Zr11O6 (P31m) by DFT (r2SCAN) => bulk modulus 161 GPa